Simulation summary

Si4Ge3C (P-43m), Al_Si, x_Al = 25% by GGA-PBE => a 5.329 angstrom, average distance from the dopant site to its nearest neighbor 2.058 angstrom, ΔV/V (per-atom volumes) 1.484 %